Calculated properties

Q: What does rev-vdW-DF2 give for Ir(CH<sub>2</sub>CH)/Ir(100)?
A: The net Bader charge of the adsorbate is -0.04 e, the work function shift on adsorption at 1 adsorbate per 1.19 nm² is -0.57 eV and the harmonic ν<sub>max</sub> of the adsorbate is 3073 cm-1.

Task: estimate the rev-vdW-DF2 result for CH<sub>3</sub>CH(CH<sub>3</sub>)NC(CH<sub>3</sub>)N adsorbed on the Al/Cu-terminated (101) surface of θ-CuAl<sub>2</sub>.
Answer: net Bader charge of the adsorbate -1.60 e, work function shift on adsorption at 1 adsorbate per 1.41 nm² -0.75 eV and harmonic ν<sub>max</sub> of the adsorbate 3048 cm-1

Q: What does rev-vdW-DF2 give for Rh(Me-amd)(CO)2 adsorbed on Rh(111) precovered with 10.2 Si per nm² (1.57 nm² cell, Me-amd: N,N'-dimethylacetamidinate) (remark: the surface itself rearranges)?
A: The net Bader charge of the adsorbate is -0.92 e, the change in work function due to adsorption is -1.06 eV and the harmonic ν<sub>max</sub> of the adsorbate is 3065 cm-1.

Q: What does rev-vdW-DF2 give for H<sub>2</sub>O adsorbed on a (110) molybdenum surface already carrying 2.3 acetylacetonate groups per square nanometer (1.75 nm² cell, acac: acetylacetonate) (remark: the layer has a lower arrangement that the search missed)?
A: The net Bader charge of the adsorbate is 0.01 e, the change in work function due to adsorption is -0.12 eV and the harmonic ν<sub>max</sub> of the adsorbate is 3609 cm-1.

Q: What does rev-vdW-DF2 give for HCl adsorbed on Si-terminated CoSi2(111) precovered with 9.9 Cl per nm² (1.12 nm² cell) (remark: the surface itself rearranges; the layer rearranges into a lower form than its reference; the layer has a lower arrangement that the search missed; may include a further rebuilding of the surface)?
A: The net Bader charge of the adsorbate is -0.02 e, the change in work function due to adsorption is 0.23 eV and the harmonic ν<sub>max</sub> of the adsorbate is 2697 cm-1.